- CrTiO4 in I41/a: r2SCAN+U crystal density 4.56 g/cm3, energy above the lowest-energy combination of other phases 50 meV atom⁻¹, DOS at EF 0.04 per eV per atom
- MgNi7H4 in I4/mmm: DFT (PBE) crystal density 7.28 g/cm3, energy above the lowest-energy combination of other phases 26 meV atom⁻¹, cohesive energy 3.71 eV atom⁻¹, DOS at EF 0.75 per eV per atom
- MnTiI5 in P2/c: r2SCAN+U+rVV10 crystal density 4.81 g/cm3, energy above the lowest-energy combination of other phases 123 meV atom⁻¹
- gadolinium sesquisulfide in Pnma: r2SCAN+rVV10 crystal density 6.21 g/cm3, cohesive energy 5.95 eV atom⁻¹; vs expt.: density = 6.15 g/cm³ (orthorhombic)
- bismuth monobromide in C2/m: DFT (PBE) crystal density 5.85 g/cm3, energy above the lowest-energy combination of other phases 28 meV atom⁻¹, cohesive energy 2.44 eV atom⁻¹
- MgMnNiAl in F-43m: DFT (r2SCAN) crystal density 4.89 g/cm3, energy above the lowest-energy combination of other phases 145 meV atom⁻¹, cohesive energy 3.49 eV atom⁻¹, DOS at EF 0.16 per eV per atom
- RbAgHfF6 in Cmcm: DFT (r2SCAN) crystal density 5.58 g/cm3, energy above the lowest-energy combination of other phases 45 meV atom⁻¹, cohesive energy 4.91 eV atom⁻¹
- Ti15Ga2Sn3 in R3m: DFT (PBE) crystal density 5.79 g/cm3, energy above the lowest-energy combination of other phases 15 meV atom⁻¹, cohesive energy 4.99 eV atom⁻¹, DOS at EF 1.05 per eV per atom
- CaAlSi in C2/m: DFT (PBEsol) crystal density 2.29 g/cm3, DOS at EF 0.07 per eV per atom
- Mg3Pt4Cd in P4/mmm: DFT (r2SCAN) crystal density 12.63 g/cm3, cohesive energy 4.40 eV atom⁻¹, DOS at EF 0.225 per eV per atom
- UO2(OH)2·H2O in Pnc2: r2SCAN+D4 crystal density 4.68 g/cm3; vs expt.: UO3(H2O)2 (schoepite, Pbca): density = 4.83 g/cm³ (X-ray density)
- MgCuZn in Imma: DFT (r2SCAN) crystal density 5.72 g/cm3, cohesive energy 2.57 eV atom⁻¹, DOS at EF 0.23 per eV per atom
- Li5BO4 in Pmmn: DFT (PBE) crystal density 2.22 g/cm3, energy above the lowest-energy combination of other phases 50 meV atom⁻¹, cohesive energy 4.76 eV atom⁻¹
- indium oxyiodide in Pmmn: rev-vdW-DF2 crystal density 5.81 g/cm3, energy above the lowest-energy combination of other phases 32 meV atom⁻¹
- La2ScP2 in P4/nmm: DFT (r2SCAN) crystal density 4.93 g/cm3, cohesive energy 5.15 eV atom⁻¹, DOS at EF 0.59 per eV per atom
- TiWRu8 in Amm2, spin polarization neglected: DFT (r2SCAN) crystal density 12.35 g/cm3, cohesive energy 6.38 eV atom⁻¹, DOS at EF 0.77 per eV per atom